Simulation summary

Q: What does r2SCAN+rVV10 give for the reaction O-H* + BCl3 → O-BCl2* + HCl (first ligand exchange) on hydroxylated α-cristobalite SiO2(101) with 4.9 single silanols per nm² (slab model with a 1.63 nm² lateral cell) (remark: other bonds change too)?
A: The zero-point correction to the transition-state energy (relative to the separated reactants) is 0.03 eV and the zero-point correction to the reaction energy (from the separated reactants to the separated products) is -0.10 eV.

Task: estimate the r2SCAN+rVV10 result for the reaction Si-C + H2 → Si-H + H-C of one molecule with one Si-C bond in non-crystalline SiBCN with 8 atom % H (represented by Si28B24N54C8H10) (one typical bond, r = 1.9 Å, θ(Si–C–X) = 99°/107°/119°, nearest neighbors of attacked Si: 3 N and 1 C, of leaving C: 2 B and 2 Si) (remark: the glass is a bond-switching model; other bonds change too; this glass's gap and easiest reactions may be those of defects).
Answer: zero-point correction to the transition-state energy (relative to the free gas and the empty glass) 0.17 eV

Task: estimate the r2SCAN+rVV10 result for the reaction Si-H + H2 → Si-H + H2 of one molecule with one Si-H bond in hydrogenated a-SiC containing 42 atom % H (Si40C44H60 supercell) (one 1.48 Å bond taken as typical, bond lengths at the attacked Si: 1.48 Å to H and 1.85, 1.87, 1.89 Å to C, outgoing H attached to 1 Si) (remark: the glass is a bond-switching model; other bonds change too).
Answer: zero-point correction to the transition-state energy (relative to the free gas and the empty glass) 0.11 eV

Q: What does r2SCAN+rVV10 give for the reaction Ge-S + HF → Ge-F + H-S of one molecule with one Ge-S bond in amorphous phase of GeS2 (one scissile bond of 2.35 Å selected for a low-lying transition state, with 2 S around the target Ge and 2 Ge around the leaving S, whose other bond is at 83° to it) (remark: a learned potential made the glass; the attacked bond doesn't fully break)?
A: The zero-point correction to the transition-state energy (relative to the free gas and the empty glass) is -0.05 eV and the zero-point correction to the reaction energy (from the free gas and the empty glass) is 0.02 eV.